Computed values

GGA-PBEsol gives Ti2MoAl (space group Ama2) a bulk modulus of 151 GPa.

GGA-PBEsol predicts that MgCdHgZnTe$_4$ (space group Pm, no. 6) has a bulk modulus of 42 GPa.